Q: What does r2SCAN+rVV10 give for Nb2MoTe4 in P-3?
A: The mean atomic volume is 25.4 Å^3/atom.

Task: estimate the DFT (r2SCAN) result for Si₃BN₅ in P-3, trigonal.
Answer: density ρ 2.99 g/cc and energy of cohesion 6.14 eV atom⁻¹